- breakdown of Mo(C6H6)(CO) already adsorbed on molybdenum (110) into Mo(C6H6)* and CO*: rev-vdW-DF2 (remark: an earlier saddle may be higher) molybdenum-oxygen distance in the activated complex (bond being broken) 2.97 Å, magnitude of the imaginary frequency at the transition state in the rigid-slab approximation 67 cm^-1, net Bader charge of the adsorbate at the transition state -1.71 e, zero-point vibrational energy correction to the forward reaction barrier -0.01 eV